Mg4SSeTe2 (#1)
functional: PBEsol
energy difference ΔE with respect to the Pm arrangement having 46% dissimilar-atom pairs: -8.575 meV per atom

Cd4S2TeSe (Pmm2), Pm order with 62% unlike pairs
functional: r²SCAN
energy difference ΔE with respect to the Pm arrangement having 46% dissimilar-atom pairs: 4.943 meV per atom

AsCd4Cl2P (#1)
functional: PBEsol
energy difference ΔE with respect to the Pm arrangement having 46% dissimilar-atom pairs: -41.81 meV per atom

Hg4SeTe2S (Aem2)
functional: PBE+D3
energy difference ΔE with respect to the Pm arrangement having 46% dissimilar-atom pairs: -0.570 meV per atom

As5In8P3 (#6), Pm-ordered, unlike-pair fraction 50%
functional: PBEsol
energy difference ΔE with respect to the Pm arrangement having 46% dissimilar-atom pairs: -1.549 meV per atom